Simulation summary

At the optB86b-vdW on r2SCAN geometries level, Mo impurity in VN (space group P-6m2, #187) (chemical-potential range limited by precipitation of the pure elements or by vacancies forming spontaneously, without other compounds as competing phases) (remark: the same calculation in r2SCAN missed its lab check) shows an activation energy for V-vacancy-mediated diffusion at equilibrium under V-rich conditions, referenced to the most stable site of 7.30 eV and an equilibrium activation energy Q for diffusion via V vacancies in the N-rich limit, measured from its lowest-energy site of 4.56 eV.
According to RPBE on r2SCAN geometries, dissolved Cd in V2N (space group P-31m) (rich limits set by the pure elements or spontaneous vacancies, ignoring other compounds) (remark: the same calculation in r2SCAN missed its lab check) has an activation energy for V-vacancy-mediated diffusion at equilibrium under V-rich conditions, referenced to the most stable site of 4.67 eV and an equilibrium activation energy Q for diffusion via V vacancies in the N-rich limit, measured from its lowest-energy site of 3.39 eV.